Computed values

Calculations on a RuAl bicrystal (CsCl structure type) with Al atoms replaced by S at its Σ9 (221)[1-10] symmetric tilt boundary (1.25 solutes per nm² of boundary) with DFT (r2SCAN) yield a shortest S–Ru interatomic distance of 2.20 angstrom, a q_Bader(S solute) of -0.75 e and a GB expansion along the plane normal, referenced to the clean GB of 0.01 angstrom.

Calculations on interstitial S at the asymmetric 70° grain boundary (10 -6 -4 1)/(8 -6 -2 -9) in hcp Ru (site ranked 55 of 76 from the most stable by a learned potential, 0.99 solute atoms per nm²) with DFT (r2SCAN) yield a shortest S–Ru interatomic distance of 2.29 angstrom, a q_Bader(S solute) of -0.62 e and a V_Voronoi(S solute) of 13.8 Å3.